Computed values

Ti2Ta2In (I4/mmm); DFT-r2SCAN; density: 10.45 g/cm³; energy above competing phases: -5 meV/atom; cohesive energy: 5.66 eV/atom; states at Fermi level: 0.91 per eV per atom
HgCdSeS (Cc); r2SCAN+rVV10; density: 6.53 g/cm³; energy above competing phases: 41 meV/atom; cohesive energy: 2.44 eV/atom
ZnAlPS (R3m, rhombohedral); DFT-r2SCAN; density: 3.22 g/cm³; energy above competing phases: -8 meV/atom; cohesive energy: 3.72 eV/atom
Sc3Mn2Ga6 (Pnma); DFT-r2SCAN; density: 5.96 g/cm³; energy above competing phases: 4 meV/atom; cohesive energy: 3.76 eV/atom; states at Fermi level: 0.44 per eV per atom
hexagonal cadmium sulfide; r2SCAN+rVV10; density: 4.79 g/cm³; energy above competing phases: -396 meV/atom; cohesive energy: 2.98 eV/atom; vs observed: density 4.9 g/cm³ (greenockite, 298 K), cohesive energy 538 kJ/mol (heats of formation)
Ti16Fe15Bi (Fm-3m, cubic); DFT-r2SCAN; density: 6.66 g/cm³; energy above competing phases: 58 meV/atom; cohesive energy: 4.78 eV/atom; states at Fermi level: 0.76 per eV per atom
Ti16H (P-3m1), no spin; DFT-r2SCAN; density: 4.58 g/cm³; cohesive energy: 4.56 eV/atom; states at Fermi level: 0.909 per eV per atom
Na2Ti3O7 (P21/m); DFT-r2SCAN; density: 3.46 g/cm³; energy above competing phases: 8 meV/atom; cohesive energy: 6.03 eV/atom; vs observed: density 3.425 g/cm³ (298 K)